Calculated properties

Q: What does LAK on r2SCAN geometries give for an O atom (bonded to 2 In and 1 Zn; 3.30 Å from the defect) at an O vacancy (charge +2; the missing O was bonded to 2 In and 1 Zn; nearest metals In at 2.2 Å, Ga at 2.4 Å, Zn at 2.7 Å, Ga at 3.0 Å and In at 3.0 Å) in amorphous InGaZnO4 (remark: such values missed their lab check; a learned potential made the glass)?
A: The ¹⁷O quadrupole coupling constant (C_Q) is 2.75 MHz.

Q: What does HSE06 on r2SCAN geometries give for an O atom (bonded to 3 In and 1 Zn at 2.03 to 2.23 Å) in amorphous In-Zn-O with In:Zn = 5:1 (defect-free, quenched sample 2) (remark: such values missed their lab check; a learned potential made the glass)?
A: The ¹⁷O quadrupole coupling constant (C_Q) is -1.29 MHz.

Q: What does r²SCAN give for an O atom (bonded to 1 In, 1 Ga and 1 Zn; 3.64 Å from the defect) at interstitial H (charge -1; as a hydroxyl; nearest metals Ga at 2.4 Å, In at 2.5 Å, Ga at 2.8 Å, Ga at 2.9 Å and In at 3.0 Å) in a-InGaZnO (In:Ga:Zn = 1:2:1) (remark: such values missed their lab check; a learned potential made the glass; it may ionize in a larger cell; metals trap two of the electrons, and in HSE06 such forms are almost never as stable as charge +1; includes a lasting rearrangement of the glass; the sign means little, as η is near 1)?
A: The ¹⁷O quadrupole coupling constant (C_Q) is 5.15 MHz and the quadrupolar asymmetry is 0.91.

Q: What does HSE06 on r2SCAN geometries give for an O atom (bonded to 3 In and 1 Zn at 1.94 to 2.28 Å) in a-InGaZnO (In:Ga:Zn = 4:2:3) (defect-free, quenched sample 2) (remark: such values missed their lab check; a learned potential made the glass)?
A: The ¹⁷O quadrupole coupling constant (C_Q) is -1.98 MHz.